Computed values

compound & symmetry & system & theory & computed energy gap [eV] \\
\hline
AlB2N2As & No. 8 & on the lattice of AlB2N2P & GW (G0W0 from PBE) & 2.1 \\
ordered W0.5Mo0.5S0.5Te1.5 & No. 156 & -2.4% uniaxial strain along [1-100] & rVV10 & 0.3 \\